{"formula": "TeSe2", "sg": "C2", "xc": "rVV10", "lowest q = 0 optical phonon frequency ν_opt (minus sign if imaginary) [cm-1]": 99.77}
{"formula": "TaTi3Sb2P2", "sg": "P3m1", "xc": "GGA-PBEsol", "remark": "without LO-TO splitting", "highest phonon wavenumber at q = 0 (without LO–TO splitting) [cm-1]": 431}
{"formula": "Al4C2SSe", "sg": "I-4", "xc": "vdW-DF3-opt2", "theoretical band gap [eV]": 1.46}
{"formula": "AgSe", "sg": "C2/m", "xc": "PET-OMat-S (machine-learned potential)", "V/N [A^3/atom]": 22.9}